Crystal & Space group & Case & Functional & Remark & Result \\
\hline
CoI2O6 & P21 & S substituting for O (site 1 of 6), 1 in 24 & r²SCAN+rVV10 & - & total magnetization of the cell 12 Bohr magnetons; highest spin magnetic moment among all atomic sites 2.637 Bohr magnetons \\
AuGaSe2(101) surface & I-42m, No. 121 & 5.1 Å film & r²SCAN & - & E_surf 0.29 J m⁻² \\
V2MoCr(110) surface & Fm-3m, No. 225 & 8.4 Å film & r²SCAN & - & E_surf 2.94 J m⁻² \\
TaSiC2 & P-4m2, No. 115 & neutral vacancy on the Si sublattice, 32-atom cell, from the pure elements & r²SCAN+SOC & - & formation energy E_f 5.23 eV \\
CrTi2MoN4(11-20) surface & P3m1, No. 156 & 4.2 Å film & GGA-PBEsol & - & E_surf 2.61 J m⁻² \\
Sr2Zn3Ga5 & P-4m2, No. 115 & neutral H interstitial, 30-atom cell & r²SCAN & doubtful & density of states within about 0.4 eV of the Fermi energy 0.280 states/eV per atom \\
Bi2Te & P-3m1, No. 164 & Sb dopant on a Bi site (site 2 of 3), 1 in 24 & r²SCAN+D3(BJ) & - & unit cell dimension a 4.459 Å; unit-cell parameter c 18.25 Å; avg. dopant–NN distance (6 neighbors) 3.124 Å; ΔV/V (per-atom volumes) -0.364 % \\
CdZn2Te3 & Cc, No. 9 & Hg dopant on a Cd site, 1 in 6 & PET-OMat-S+D3(BJ) (machine-learned potential) & - & substitution energy 0.55 eV \\
Fe2Ir(110) surface & C2/m, No. 12 & 7.9 Å film & r²SCAN & - & density of states within about 0.2 eV of the Fermi energy 0.705 states/eV per atom; degree of spin polarisation around E_F -41.07 %; highest spin magnetic moment among all atomic sites 3.287 Bohr magnetons \\
Fe3AlGe & R-3m, No. 166 & - & GGA-PBEsol & - & transverse sound velocity v_t of the polycrystalline aggregate 3.284 km/s; θ_D from the mean sound velocity 466.8 K \\
Ag2GeSeTe2 & Cmc21 & - & evGW0@r²SCAN & - & calculated energy gap 0.64 eV \\
zirconium disulfide & Fd-3m, No. 227 & - & GFN1-xTB (tight binding) & - & cell volume per atom 24.7 A^3/atom \\
Ti2NbSi2 & P4/mbm, No. 127 & Sc dopant on a Ti site, 1 in 12 & DFT-LDA & doubtful: it includes the strain energy of another functional's geometry & substitution energy 0.39 eV \\
arsenic monosulfide & C2/m, No. 12 & Sb dopant on a S site, 1 in 24 & PET-OMat-S (machine-learned potential) & doubtful: it includes the strain energy of another functional's geometry & substitution energy 0.73 eV \\
Co2ZnSn4 & R-3m, No. 166 & - & r²SCAN & - & formation energy 0.04 eV per atom \\
RhAl6Ge2 & P31m, No. 157 & neutral vacancy on the Ge sublattice, 54-atom cell & GGA-PBEsol & - & density of states within about 0.4 eV of the Fermi energy 0.248 states/eV per atom \\
RhCo5Ni2(100) surface & Pmmn, No. 59 & 8.1 Å film & r²SCAN & - & density of states within about 0.2 eV of the Fermi energy 0.796 states/eV per atom; degree of spin polarisation around E_F -69.48 %; highest spin magnetic moment among all atomic sites 2.004 Bohr magnetons \\
LaCu6Si2 & P4/mmm, No. 123 & - & HSE & - & formation energy -0.31 eV per atom \\
Ba4HfSnRu2O12 & R-3m, No. 166 & - & r²SCAN & - & D_calc 7.117 g/cm³; mean distance to the closest neighbouring atom 2.186 Å; unit cell dimension a 5.850 Å; unit-cell parameter c 29.30 Å; avg. distance from Ru to its 6 NNs 2.017 Å; avg. distance from Sn to its 6 NNs 2.074 Å \\
Ti2W10Al3Cu & Fmm2, No. 42 & - & HSE & - & formation energy 0.02 eV per atom \\
IrCo3Ni2(11-20) surface & P3m1, No. 156 & 7.7 Å film & r²SCAN & doubtful: it includes the strain energy of another functional's geometry & E_surf 2.41 J m⁻² \\
Ti5Pd & P4/mmm, No. 123 & - & HISS & - & density of states within about 0.4 eV of the Fermi energy 0.733 states/eV per atom \\
AgAl3 & P4/nmm & - & PET-MAD-S 1.6 (machine-learned potential) & - & formation energy -0.02 eV per atom \\
gold(III) phosphate & C2/c, No. 15 & Sn dopant on an Au site, 1 in 6 & GGA-PBEsol & - & total magnetization of the cell 1 Bohr magnetons; highest spin magnetic moment among all atomic sites 0.448 Bohr magnetons \\